We ran DFT-r2SCAN on orthorhombic Ba3BP3O12 (Ibca, No. 73) (temperature: 300 K) and found that its lattice thermal conductivity along the a axis within a single 100 nm grain is 1.0 W m⁻¹ K⁻¹, its b-axis κ_ph within one 100 nm crystallite is 0.80 W m⁻¹ K⁻¹ and its intragrain lattice thermal conductivity along c for a grain size of 100 nm is 0.65 W m⁻¹ K⁻¹.